First-principles data

Calculations on La₅YSc₄Al₅SiO₂₃N (space group C2, No. 5) with HSE06 yield an average volume per atom of 12.6 A^3/atom.
With HSE06 with spin-orbit coupling where it matters, over all directions, we obtain for tetragonal barium titanate an electron effective mass of 0.68 m₀. Measurements on it find an electron mass of 6.5 m_e.
With r2SCAN+rVV10, we obtain for Rb₂SnTe₄ (space group P-1, No. 2) a net magnetic moment μ of 0.00 μB/atom.
Calculations on tungsten dinitride (space group Fd-3m, No. 227) with r2SCAN yield a density of 4.57 g cm⁻³ and a cohesion energy of 6.14 eV atom⁻¹. Experiment gives WN2 (phase not stated) a density of 7.7 g/cm³ (298 K).